DFT-r2SCAN gives Ta3AgAl2C in Fd-3m a calculated Eg of 0.0 eV.
DFT-HSE06 predicts that Ca2YAgAsBr5 in P-3m1 has a calculated Eg of 2.3 eV.
DFT-r2SCAN predicts that KBaZrSbO6 in P4/mmm has a magnetic moment per atom of 0.0 Bohr magnetons per atom.
the study of adsorption in HSE06+D4 (starting from r2SCAN's structures) predicts that the (110) surface of Ni3CuAl4 in Im-3m has a H* adsorption energy ΔE_ads (hybrid DFT, HSE06+D4) of -0.45 eV, a CH3 adsorption energy (HSE06+D4) of 0.72 eV and a hydrogen adsorption energy minus CH3 adsorption energy from HSE06 with the D4 dispersion correction of -1.17 eV.
DFT-r2SCAN gives A15 Ta3Si (elements: metals) an E_form of the lowest-energy stoichiometric antisite pair of 0.82 eV.
DFT-r2SCAN predicts that the (001) surface of LuSeI in Pmmn has an E_vac − E_VBM of 6.4 eV.
the study of adsorption in HSE06 (starting from r2SCAN's structures) gives a GaSiAs(010) slab in Imm2 a HSE06 adsorption energy of O of 1.34 eV, a HSE06 adsorption energy of S of 0.08 eV and a ΔΔE_ads(O − S) from HSE06 hybrid DFT of 1.27 eV.
DFT-r2SCAN gives a K2Zn3O4(110) slab in C2/c an E_vac − E_VBM of 3.1 eV.